ZrCr2Pd9 [P4/mmm, #123] by PET-OMat-S (machine-learned potential) => lowest optical phonon at the zone centre (negative if imaginary) 76.07 cm⁻¹
Co2CuAl4 [I4/mmm, #139] by OFR2 => density of states within about 0.2 eV of the Fermi level 0.720 states/eV per atom
GaBiSe2Te [P3m1, #156], -0.8% biaxial strain in the (0001) plane by r2SCAN meta-GGA => density of states within about 0.2 eV of the Fermi level 0.057 states/eV per atom
ordered VTiS2.5Se1.5 [Pm, #6] by r²SCAN+D3(BJ) (remark: doubtful: it includes the strain energy of another functional's geometry) => formation energy -1.21 eV per atom